* Heusler Cu2HfAl [Fm-3m, No. 225]: DFT (r2SCAN) ΔE_f -0.4 eV atom⁻¹
* Nd2PbO [P4/nmm, No. 129]: hybrid DFT (HSE06) ΔE_f -1.9 eV atom⁻¹
* Zr2NTe [R3m, No. 160]: DFT (r2SCAN) ΔE_f -1.3 eV atom⁻¹
* Ti10Ga3Sb3 [Fmm2, No. 42]: DFT (r2SCAN) ΔE_f -0.6 eV atom⁻¹